At the HSE06 hybrid DFT level, a sheet of Ga2Se2Te (remark: doubtful: this k-mesh is coarse for a metal) shows a work function Φ of 5.37 eV.
At the r2SCAN+rVV10 level, a sheet of NbW2S6 shows a work function Φ of 5.94 eV.
According to PBE+U, a sheet of FeCrO4 (+1.5% in-plane uniaxial strain perpendicular to the shortest lattice vector) (remark: doubtful) has a work function Φ of 7.57 eV.
According to DFT (PBEsol), a sheet of ordered YCI0.5Br0.5 (remark: doubtful) has a work function Φ of 4.62 eV.
According to DFT (PBE), a sheet of V2Se3S has a work function Φ of 5.05 eV.
According to HSE06 hybrid DFT, a sheet of SnZrBi2Br2 (remark: doubtful: this k-mesh is coarse for a metal) has a work function Φ of 4.59 eV.
According to r2SCAN meta-GGA, a sheet of ordered W0.25Mo0.75Se0.25Te1.75 (remark: doubtful) has a work function Φ of 4.58 eV.
According to revPBE, a sheet of NbSe2 has a work function Φ of 5.45 eV.
At the r2SCAN meta-GGA level, a sheet of Hf2TiSe3Te3 (under an in-plane biaxial strain of +1.5%) shows a work function Φ of 5.07 eV.
According to r2SCAN+rVV10, a sheet of CeTe3 has a work function Φ of 4.92 eV.
According to r2SCAN+rVV10, a sheet of TaMoTe4 (under an in-plane biaxial strain of +1%) has a work function Φ of 5.12 eV.
At the WC level, a sheet of WTe2 shows a work function Φ of 4.45 eV.
At the DFT (PBE) level, a sheet of NbMoS4 shows a work function Φ of 6.08 eV.
According to DFT (PBE), a sheet of NbWS2Se2 (remark: doubtful) has a work function Φ of 5.78 eV.
At the r2SCAN meta-GGA level, a sheet of MoSe2 shows a work function Φ of 5.24 eV.
At the DFT (PBE) level, a sheet of TaWSe4 shows a work function Φ of 5.31 eV.
At the DFT-LDA level, a sheet of GeSb2Se4 (uniaxial strain of +2% in the sheet plane, transverse to the shortest primitive vector, no Poisson relaxation) (remark: doubtful) shows a work function Φ of 4.97 eV.
At the PBE+SOC level, a sheet of ZrSnSe3Te (under an in-plane biaxial strain of +3%) (remark: doubtful) shows a work function Φ of 5.51 eV.
At the DFT (PBE) level, a sheet of ReSSe (at the lattice parameters of WSSe) (remark: doubtful) shows a work function Φ of 4.11 eV.
According to DFT (PBEsol), a sheet of FeBr2 has a work function Φ of 5.12 eV.
According to DFT-LDA, a sheet of ordered ReS0.5Se1.5 (remark: doubtful) has a work function Φ of 4.53 eV.
At the DFT (PBE) level, a sheet of SnCdTe2 (remark: doubtful) shows a work function Φ of 4.22 eV.
At the DFT (PBEsol) level, a sheet of Ga2Te3 shows a work function Φ of 5.12 eV.
According to rSCAN, a sheet of ordered ZrTa0.5Nb0.5S2Se2 (remark: doubtful) has a work function Φ of 5.34 eV.